Crystal  System  Method  Remark  C_Q(²H) [MHz]  Asymmetry η_Q of the quadrupole coupling tensor
low-density a-InGaZnO4 (ρ = 5.53 g/cm³)  H atom (neighbours Zn at 1.70 Å (which has 3 O), In at 1.92 Å (5 O); nearest O at 2.62 and 2.91 Å) at an O vacancy holding two H (charge 0; as two H on metals; the missing O was bonded to 2 In and 1 Zn; nearest metals In at 2.0 Å, Zn at 2.1 Å, In at 2.1 Å, Zn at 3.6 Å and Zn at 3.6 Å)  r²SCAN  such values missed their lab check, which had only other elements; a learned potential made the glass  0.068  0.05